Calculated properties

ωB97X-D3(BJ) gives the transition state of the gas-phase ligand exchange VOCl3 + Al(CH3)3 → VO(CH3)Cl2 + Al(CH3)2Cl (singlet path) a V-Cl distance (breaking bond) of 2.24 Å, a V-Cl Mayer bond order (breaking bond) of 1.04, a Al-C distance (breaking bond) of 2.94 Å, a Al-C Mayer bond order (breaking bond) of 0.09, a V-C distance (forming bond) of 2.10 Å and a V-C Mayer bond order (forming bond) of 1.03.